Simulation summary

In4P3As [I-42m], Ge substituting for P (site 1 of 2), 1 in 12 | DFT-r2SCAN | unit-cell parameter a 5.938 angstrom | c 12.06 angstrom | mean dopant-site bond length (CN = 4) 2.613 angstrom | ΔV/V (per-atom volumes) 0.735 %
MnNbAs2 [P-3m1] | DFT-PBEsol | unit-cell parameter a 3.421 angstrom | c 6.262 angstrom | ρ_calc 7.788 g/cm3 | mean distance to the closest neighbouring atom 2.475 angstrom | minimum interatomic distance 2.427 angstrom